Simulation summary

NaCaAsO₄ in I-4 | r²SCAN | calculated bandgap energy 4.4 eV
AlB₃P₂As₂ in P3m1, (0001) biaxial strain, ε = -2% | HSE06 | calculated bandgap energy 0.0 eV
B₂NP in R3m, (10-10) biaxial strain, ε = +3% | r²SCAN | calculated bandgap energy 0.3 eV
ZnAlGaSe4 in I-4 | HSE06@PBE | calculated bandgap energy 2.9 eV